Computed values

HSE06 ΔSCF on r2SCAN+rVV10 geometries predicts that a Cl atom (in Cl3Hf; bonded to Hf, and to Hf of the surface; one of 2 alike) of reacted HfCl4 (split into Cl3Hf (on Hf and O) and Cl (on Hf)) on hydroxylated monoclinic HfO2(-111), with 2.3 terminal OH and 2.3 bridging OH per nm² (coverage 0.76 per nm²) (remark: not checked against measurements; other products may be lower) has a Cl 2p3/2 CLS vs. Hf-bonded Cl in gas-phase HfCl4 of -2.30 eV. r2SCAN ΔSCF on r2SCAN+rVV10 geometries predicts that a Cl atom (in AlCl; bonded to Al) of reacted AlCl (turned into AlClHO (with OH from the slab, on O and Si)) on α-cristobalite SiO2(101) surface with 4.9 single silanol groups per nm² (adsorbate coverage of 0.61 per nm²) (remark: not checked against measurements; other products may be lower) has a core-level Cl 2p3/2 binding-energy shift (relative to Cl bonded to Al in gaseous aluminium monochloride) of -0.78 eV, an initial-state part of the Cl 2p3/2 shift (relative to Cl bonded to Al in gaseous aluminium monochloride) of -0.22 eV and a final-state (screening) part of the Cl 2p3/2 shift (relative to Cl bonded to Al in gaseous aluminium monochloride) of -0.56 eV.